Computed values

When the double Shockley stacking fault (6,2) on (0001) in SiC [P63mc] (4H polytype, Zhdanov numbers counted towards the Si face, under 3% compressive strain along the plane's normal, counting the work against that constant stress) is calculated with HSE06 on r2SCAN geometries, the fault-induced potential step ΔV (electron potential energy), crossing towards the cation face is -0.358 eV.
We ran PBEsol on r2SCAN geometries on the extrinsic stacking fault (ESF) on (0001) in hexagonal indium mononitride [P6₃mc, hexagonal] and found that its fault-induced potential step ΔV (electron potential energy), crossing towards the cation face is -0.246 eV.
When the intrinsic-type stacking fault on the (111) plane of cubic gallium monoarsenide [F4̄3m, cubic] (biaxially stretched by 2% in the plane) is calculated with PBEsol on r2SCAN geometries, the fault-induced potential step ΔV (electron potential energy), crossing towards the cation face is 0.007 eV.
We ran LDA on r2SCAN geometries on the coherent twin boundary on (111) in BAs [F-43m] (a rotation twin) and found that its fault-induced potential step ΔV (electron potential energy), crossing towards the cation face is -0.028 eV.
We ran LDA on r2SCAN geometries on the intrinsic-type stacking fault on the (111) plane of cubic indium monoantimonide [F4̄3m, cubic] (ε_∥ = −2% (biaxial, in-plane, tension positive)) and found that its fault-induced potential step ΔV (electron potential energy), crossing towards the cation face is -0.015 eV.
When the I2 stacking fault on (0001) in GaN [P63mc] is calculated with PBEsol on r2SCAN geometries, the fault-induced potential step ΔV (electron potential energy), crossing towards the cation face is -0.179 eV.
We ran HSE06 on r2SCAN geometries on the intrinsic-type stacking fault on the (111) plane of cubic aluminium antimonide [F4̄3m, cubic] (ε_∥ = −2% (biaxial, in-plane, tension positive)) and found that its fault-induced potential step ΔV (electron potential energy), crossing towards the cation face is 0.001 eV.
We ran HSE06 on r2SCAN geometries on the (111) coherent twin boundary in cubic beryllium telluride [F4̄3m, cubic] (twinned by rotation, polarity preserved) and found that its fault-induced potential step ΔV (electron potential energy), crossing towards the cation face is -0.020 eV.
We ran PBEsol on r2SCAN geometries on the intrinsic stacking fault on (111) in GaP [F-43m] (under 3% tensile strain along the plane's normal, counting the work against that constant stress) and found that its fault-induced potential step ΔV (electron potential energy), crossing towards the cation face is -0.007 eV.
When the (111) coherent twin boundary in cubic indium monophosphide [F4̄3m, cubic] (twinned by rotation, polarity preserved) is calculated with LDA on r2SCAN geometries, the fault-induced potential step ΔV (electron potential energy), crossing towards the cation face is 0.008 eV.
When the (111) nanotwin three interplanar spacings thick in cubic aluminium nitride [F4̄3m, cubic] (upper and lower faces combined) is calculated with LDA on r2SCAN geometries, the fault-induced potential step ΔV (electron potential energy), crossing towards the cation face is 0.485 eV.
We ran PBEsol on r2SCAN geometries on the intrinsic-type stacking fault on the (111) plane of cubic zinc telluride [F4̄3m, cubic] (ε_⊥ = −3% (tension positive), energies as enthalpies at the resulting constant normal stress) and found that its fault-induced potential step ΔV (electron potential energy), crossing towards the cation face is -0.028 eV.
When the (111) coherent twin boundary in cubic zinc monosulfide [F4̄3m, cubic] (rotation twin, 3% tensile strain normal to the plane, including the work done against that constant stress) is calculated with LDA on r2SCAN geometries, the fault-induced potential step ΔV (electron potential energy), crossing towards the cation face is 0.001 eV.
When the twin lamella three spacings thick on (111) in BeSe [F-43m] (both faces together) is calculated with PBEsol on r2SCAN geometries, the fault-induced potential step ΔV (electron potential energy), crossing towards the cation face is -0.015 eV.
When the hexagonal stacking inclusion, four layers thick, on (111) in cubic cadmium(II) telluride [F4̄3m, cubic] (upper and lower faces combined) is calculated with LDA on r2SCAN geometries, the fault-induced potential step ΔV (electron potential energy), crossing towards the cation face is 0.005 eV.
When the (111) coherent twin boundary in cubic aluminium arsenide [F4̄3m, cubic] (twinned by rotation, polarity preserved) is calculated with LDA on r2SCAN geometries, the fault-induced potential step ΔV (electron potential energy), crossing towards the cation face is 0.023 eV.
We ran HSE06 on r2SCAN geometries on the extrinsic stacking fault on (111) in GaSb [F-43m] and found that its fault-induced potential step ΔV (electron potential energy), crossing towards the cation face is -0.015 eV.
When the (111) coherent twin boundary in cubic cadmium monosulfide [F4̄3m, cubic] (twinned by rotation, polarity preserved) is calculated with HSE06 on r2SCAN geometries, the fault-induced potential step ΔV (electron potential energy), crossing towards the cation face is 0.039 eV.